| Formula | Symmetry | System | Theory | Result |
|---|---|---|---|---|
| MnFe5Pt2 | Pmmm | - | GGA-PBEsol | calculated band gap 0.0 eV |
| Cd3HgSe4 | Pmm2 | - | SevenNet-l3i5 (machine-learned potential) | bulk modulus 44 GPa |
| Cs3Rb2CuSbP | R3m | - | evGW@r2SCAN | calculated band gap 2.1 eV |
| Si7C | Pm | +2% biaxial strain parallel to (100) | DFT-LDA | calculated band gap 0.0 eV |